DFT results

Cu2Pd8Se [Immm, orthorhombic] / DFT (r2SCAN) / N(E_F) 0.59 per eV per atom